DFT results

Task: estimate the transition-state theory on optB88-vdW//r²SCAN+rVV10 result for the reaction SiMe3(NHSiMe3) → Si2C5H16N* + CH3* (SiMe3(NHSiMe3) = hexamethyldisilazane) on clean ruthenium (0001) surface (at a gas pressure of 10 Pa, in a 1.01 nm² simulation cell) (remark: r2SCAN+rVV10 missed its lab check on sticking probabilities; with estimated vibrations).
Answer: log10 of the forward rate constant from the adsorbed state (s⁻¹) at 250 °C 3.8

Q: What does transition-state theory on optB88-vdW//r²SCAN+rVV10 give for the reaction CoCp2 → Co(C5H5)* + C5H5* (CoCp2 = bis(cyclopentadienyl)cobalt) at a full inhibitor layer of acetylacetone (enol) (bound by Hacac → C5H7O2* + ½ H2; 2.7 per nm²), less one molecule per cell, on bare Cu(111) (1.48 nm² cell, gas at 10 Pa) (remark: not checked against measurements; an unconfirmed saddle; the inhibitors move aside, over an unknown barrier; with estimated vibrations)?
A: The log10 of the forward rate constant from the adsorbed state (s⁻¹) at 250 °C is -4.5.

Q: What does transition-state theory on optB88-vdW//r²SCAN+rVV10 give for the reaction O-H* + MoCl5 → O-MoCl4* + HCl at a full inhibitor layer of 1,2,4-triazole (bound by triazole + OH* → C2H2N3* + H2O; 3.4 per nm²) on amorphous SiO2 with 4.1 OH per 100 Å² of surface (at a gas pressure of 10 Pa, in a 1.45 nm² simulation cell) (remark: not checked against measurements; one patch of a glass that a learned potential made; the slab has a lower form; with estimated vibrations)?
A: The log10 of the forward rate constant from the adsorbed state (s⁻¹) at 400 °C is -11.6.

Task: estimate the transition-state theory on HSE06-D3(BJ)//r²SCAN+rVV10 result for the reaction Mo(cht)(CO)2* + H2 → MoH(cht)(CO)2* + H* (with that H on an atom that held the fragment) on amorphous Si3N4 (4.3 NH2/nm², 4.3 NH/nm²) after the reaction Mo(cht)(CO)3 → Mo(cht)(CO)2* + CO (at a gas pressure of 10 Pa, in a 1.16 nm² simulation cell) (remark: not checked against measurements; a lower path may exist; its edge-sharing tetrahedra may be unusually reactive; one patch of a glass that a learned potential made; the adsorbed and transition states count from slightly different forms of the surface; the reference surface relaxed to a lower form; the slab has a lower form; with estimated vibrations).
Answer: log10 of the forward rate constant from the adsorbed state (s⁻¹) at 250 °C 1.0